{"compound": "Se2V", "system": "2D slab, in the unit cell of NbSe2", "method": "DFT-LDA", "remark": "doubtful", "work function [eV]": 5.40}
{"compound": "NbSSe", "system": "2D slab, isotropic in-plane strain of +2%", "method": "DFT (PBEsol)", "remark": "doubtful", "work function [eV]": 5.92}
{"compound": "SSeV", "system": "2D slab, isotropic in-plane strain of -0.5%", "method": "DFT (PBE)", "work function [eV]": 5.18}
{"compound": "S2TaTe2Ti", "system": "2D slab, isotropic in-plane strain of -1%", "method": "DFT-LDA", "work function [eV]": 4.86}